First-principles data

PBEsol on HSE06 geometries gives magnesium at the silicon position adjacent to phosphorus at the silicon position (Mg$_{\mathrm{Si}}$–P$_{\mathrm{Si}}$) in 4H-SiC [P6$_{3}$mc, No. 186] (4H polytype, charge 0, spin 1/2, on the quasi-cubic site of Si and the quasi-cubic site of Si, about C1 symmetry, nucleus: C with 4 Si at 1.88 to 1.90 Å, 2.88 Å from the atom with the most spin) an isotropic ¹³C hyperfine coupling constant of 11.2 MHz, a b(¹³C) (where A∥ = a + 2b) of 5.67 MHz and a Voronoi spin population of the atom of 0.053 electrons.

r2SCAN meta-GGA predicts that a freestanding 0.8 nm (100) film of Al$_{2}$Au [Fm$\bar{3}$m, No. 225] (5 atomic planes thick, aluminum outermost on each side) (remark: not checked against measurements) has a formation energy per atom relative to the bulk compound at 0 K (chemical potential of excess atoms taken from aluminum metal) of 0.474 eV atom⁻¹ and a surface energy per nominal area at 0 K (excess atoms referenced to Al metal) of 1.69 J/m2.